Computed values

α-Al₂O₃ in R-3c, C_{O}–Hf_{Al} complex, q = -1, point group C1
functional: RPBE at r2SCAN's lattice
average C–Al bond length over 2 bonds to the defect C: 1.856 Å